Compound & Symmetry & System & Theory & Remark & Result \\
\hline
CoSi2 & Fm-3m & free-standing (111) slab, 1.23 nm thick,, 12 atomic layers, Si termination top and bottom, bulk-truncated d12(Si–Co) = 0.77 Å, ordered Cl adatoms (8.2 nm⁻²) on the top face only, 300 K, I ∥ [10-1] & RPBE on rescaled r2SCAN geometries & not checked against measurements & ballistic-limit G/W 10.9 G₀/nm; specific ballistic conductance Gb/A 0.678 ×10¹⁵ S/m²; ballistic conductance per area normalized to the bulk value 0.866; conductivity relative to bulk at the same constant relaxation time 0.662; ballistic conductance ratio G/G_clean (same crystallographic direction) 0.812 \\
Cu & Fm-3m & free-standing 5.01 nm thick (100) film, 28 atomic layers, 300 K, current along [011] & RPBE on rescaled r2SCAN geometries & not checked against measurements & ballistic-limit G/W 73.7 G₀/nm; specific ballistic conductance Gb/A 1.11 ×10¹⁵ S/m²; ballistic conductance per area normalized to the bulk value 0.993; conductivity relative to bulk at the same constant relaxation time 0.965 \\